First-principles data

compound, space group, system, theory, volume [Å³/atom]
NdTiO2S, P4/mmm, -, MACE-MPA-0 (machine-learned potential), 15.1
W₃MoGe₃Si₅, "Cm, no. 8", +1.6% [001] uniaxial strain, CHGNet 0.3.0 (machine-learned potential), 14.6
In₃GaAlSb₅, "Cm, no. 8", +0.5% [100] uniaxial strain, GGA-PBE, 33.9
Ba2TiTaO6, P4/mmm, -0.5% biaxial strain in the (001) plane, GGA-PBEsol, 13.0